{"formula": "gaseous ClF4⁻", "case": "singlet, anion of: chlorine tetrafluoride", "xc": "ωB97X-D3(BJ)", "net Hirshfeld charge on the Cl atom [e]": 0.35, "Hirshfeld charge per F atom [e]": -0.34}
{"formula": "gaseous C6H5Cl", "case": "name: chlorobenzene", "xc": "ωB97X-D3(BJ)", "net Hirshfeld charge on the Cl atom [e]": -0.02, "q_Hirshfeld of the C atom not bonded to H [e]": -0.02, "Hirshfeld charge per CH group [e]": 0.00}
{"formula": "gaseous tBuCl⁻", "case": "doublet, in loosely held pieces, anion of: tert-butyl chloride", "xc": "ωB97X-D3(BJ)", "net Hirshfeld charge on the Cl atom [e]": -0.81, "spin population (Hirshfeld) of the chlorine atom": 0.01}